Calculated properties

Formula  Space group  Case  Method  Remark  Result
α-WP2  -  -1.6% uniaxial strain parallel to [010]  DFT-PBEsol  -  electronic DOS in a window of about ±0.2 eV centered on the Fermi energy 0.260 states/eV per atom; strain energy Es 3.550 meV/atom; uniaxial normal stress (compression negative) -4.816 GPa
Ti2Nb3Mo3  Pmm2, No. 25  +1.2% isotropic strain within the (010) plane  DFT-PBE  -  electronic DOS in a window of about ±0.2 eV centered on the Fermi energy 1.326 states/eV per atom; strain energy Es 2.947 meV/atom; mean in-plane stress σ∥ (positive = tensile) 2.388 GPa
CoAl4  R-3m, No. 166  -  DFT-PBE  -  electronic DOS in a window of about ±0.2 eV centered on the Fermi energy 0.491 states/eV per atom; spin polarization near the Fermi level -19.25 %; maximum atom-resolved spin moment 0.624 μ_B; intraband plasma frequency ωp (isotropic average) 7.147 eV; ħω_p,ab 7.005 eV; ωp ∥ c 7.424 eV
NbWSSe3  P3m1, No. 156  +1% isotropic strain within the (0001) plane  r²SCAN+rVV10  -  electronic DOS in a window of about ±0.2 eV centered on the Fermi energy 0.436 states/eV per atom
HfSi  Pnma, No. 62  at the lattice parameters of TiSi  DFT-PBEsol  -  electronic DOS in a window of about ±0.2 eV centered on the Fermi energy 0.195 states/eV per atom
Cd4SSe3  Pmmm, No. 47  -  DFT-PBE  doubtful  electronic DOS in a window of about ±0.2 eV centered on the Fermi energy 0.123 states/eV per atom
IrCu2Al3  P4/mmm, No. 123  -  SCAN  -  electronic DOS in a window of about ±0.2 eV centered on the Fermi energy 0.309 states/eV per atom
Ta  Im-3m  at 8 GPa  DFT (r2SCAN)  -  electronic DOS in a window of about ±0.2 eV centered on the Fermi energy 1.217 states/eV per atom; mean Fermi speed 6.407 10⁵ m/s
AuAgSn3  C2, No. 5  -  DFT (LDA)  doubtful  electronic DOS in a window of about ±0.2 eV centered on the Fermi energy 0.426 states/eV per atom
MnCo3PtNi3  P-4m2  -  vdW-DF-cx  -  electronic DOS in a window of about ±0.2 eV centered on the Fermi energy 1.507 states/eV per atom; spin polarization near the Fermi level -20.94 %; maximum atom-resolved spin moment 2.642 μ_B
PbSnTe3  R3m  -  rev-vdW-DF2  -  electronic DOS in a window of about ±0.2 eV centered on the Fermi energy 0.541 states/eV per atom
RuCo3GeSi3  R3  -1.5% biaxial strain in the (0001) plane  DFT-PBEsol  -  electronic DOS in a window of about ±0.2 eV centered on the Fermi energy 0.571 states/eV per atom; spin polarization near the Fermi level -35.69 %; maximum atom-resolved spin moment 0.270 μ_B; strain energy Es 6.208 meV/atom; mean in-plane stress σ∥ (positive = tensile) -5.948 GPa
B2 YRh  -  -  PW91  doubtful  electronic DOS in a window of about ±0.2 eV centered on the Fermi energy 0.549 states/eV per atom; mean Fermi speed 4.793 10⁵ m/s
HfTiN2  P-6m2, No. 187  at the lattice parameters of HfZrN2  DFT-PBEsol  -  electronic DOS in a window of about ±0.2 eV centered on the Fermi energy 0.313 states/eV per atom
rock-salt HfC  -  -1.6% isotropic strain within the (001) plane  DFT-PBE  -  electronic DOS in a window of about ±0.2 eV centered on the Fermi energy 0.141 states/eV per atom; strain energy Es 11.91 meV/atom; mean in-plane stress σ∥ (positive = tensile) -9.944 GPa
LiIrAl2  Fm-3m, No. 225  -  DFT-PBEsol  -  electronic DOS in a window of about ±0.2 eV centered on the Fermi energy 0.389 states/eV per atom; mean Fermi speed 7.793 10⁵ m/s; isotropic shear modulus μ (Hill approximation) 67.36 GPa; VRH Young's modulus 174.9 GPa; elastic stiffness coefficient c11 186.8 GPa; elastic stiffness coefficient c12 123.8 GPa